SrCa (space group Pmmn), 2 + 2 superlattice; r2SCAN; average DOS within approximately ±0.4 eV of the Fermi level 1.049 states/eV per atom
Ti2FeNiSn2 (space group P-4m2), 1/1 superlattice; PBE; average DOS within approximately ±0.4 eV of the Fermi level 0.821 states/eV per atom; spin polarisation in the vicinity of the Fermi level -35.39 %; largest on-site spin moment 1.480 μB
NbPbSi2C2Sn2 (space group Pm), 1/1 superlattice; SCAN; average DOS within approximately ±0.4 eV of the Fermi level 0.265 states/eV per atom
TaWSi2C4 (space group P2221), 2/2 superlattice; LDA; average DOS within approximately ±0.4 eV of the Fermi level 0.539 states/eV per atom